First-principles data

## Pb2Ni2O7 [Fd-3m], (331) surface
r2SCAN results
surface energy: 0.61 J/m2

## Mn4Al11 [P-1], (010) surface
r2SCAN results
surface energy: 1.36 J/m2

## TiVGa [P63/mmc], (0001) surface
PBEsol results
surface energy: 2.36 J/m2

## BaIn2Pb2Sb2 [R-3m], (01-18) surface
r2SCAN results
surface energy: 0.37 J/m2

## LuMnAsTe [P4/nmm], (111) surface
r2SCAN+rVV10 results
surface energy: 0.88 J/m2

## Li2RuNbO6 [R3], (20-25) surface
r2SCAN results
remark: may be polar
surface energy: 1.27 J/m2

## Mo4As3 [C2/m], (001) surface
r2SCAN results
surface energy: 1.13 J/m2

## CsRb2AuPb3Sn [Pmn21], (001) surface
r2SCAN+rVV10 results
surface energy: 0.34 J/m2